DFT results

We ran TASK on extra Si atom at an interstitial site near the SiO₂/Si₃N₄ interface (1.8 Å into the amorphous SiO2 from interface 1, bonded to 1 N + 2 O + 1 Si at charge +2, bonded to 2 O + 2 Si at charge 0) (remark: one site in one model; a metastable level in HSE06; includes a wider rearrangement of the stack; the defect moves or rebonds away from this site; not converged with the cell's size; the same calculation in HSE06 missed its lab check) and found that its +2/+1 trap level above the valence band edge of amorphous Si₃N₄ is 1.66 eV.